Within r2SCAN+rVV10, an isolated Zn adatom on single-layer hexagonal BN is found to have a shortest interatomic distance to N at the equilibrium adsorption site (lowest in energy) of 3.39 Å, an adatom height at the lowest-energy site, relative to the outermost atom of the clean surface of 3.22 Å, a net Bader charge at the lowest-energy adsorption site of 0.02 e and an adatom local spin magnetic moment, magnitude, by Hirshfeld analysis at the energetically most favorable site of 0.00 μB.